an unsupported (001) nanosheet comprising 6 cationic layers of m-HfO₂ (P21/c) (2×1 supercell, non-passivated, 1 Ca_Hf and 1 V_O in each 53 Å² cell, dopants placed in the outermost cation layer) was studied in r²SCAN+rVV10 (remark: not checked against measurements), where its solution energy (taking up rock-salt CaO and giving off monoclinic HfO2) equals -0.951 eV per Ca and its change on doping in the vacuum-level step (face near the dopants minus far face) equals -0.91 eV.